crystal; symmetry; case; method; remark; result
wurtzite GaN; P6₃mc; interstitial gold atom (Auᵢ), charge 0, spin 1/2, about C1 symmetry, nucleus: N with 4 Ga at 1.93 to 1.98 Å, 3.08 Å from the atom with the most spin; HSE06; the sign means little, as η is near 1; "¹⁴N NQCC -0.46 MHz; η 0.90"
h-BN; P6₃/mmc; carbon–carbon defect pair (C_B–C_B), at the measured lattice, charge +1, spin 1/2, about C2v symmetry, nucleus: N with 1 C at 1.39 Å and 2 B at 1.46 to 1.47 Å, 1.39 Å from the atom with the most spin, mean of 2 alike; r2SCAN on HSE06 geometries; -; "¹⁴N NQCC 2.53 MHz; Voronoi spin population of the atom 0.051 electrons"